[r²SCAN+rVV10//rev-vdW-DF2] cyclo[CH(O)CHCHCHCH](ads) + O(ads) → cyclo[CCHCH(O)CHCH](ads) + OH(ads) on Ru(101̄1) (remark: not checked against measurements): reaction energy for separately adsorbed reactants and products = 0.47 eV
[optB88-vdW//r²SCAN+rVV10] Mo(110) (clean surface), reaction BuCN → C5H8N* + H* (by C-H scission; BuCN = pentanenitrile), 1.12 nm² periodic slab model (remark: not checked against measurements): reaction energy to the adsorbed products relative to the separated reactants (annealed surface) = -3.30 eV